Calculated properties

Mg at the Σ3 symmetric tilt boundary with (112) boundary plane and [11̄0] tilt axis in fcc Cu, solute on the Cu site 2.5 Å away from the interface plane, boundary area of 0.63 nm² per solute atom / r²SCAN (remark: this method missed its lab check) / E_seg vs. substitutional solute in bulk Cu (E_seg < 0: segregation favored) -0.07 eV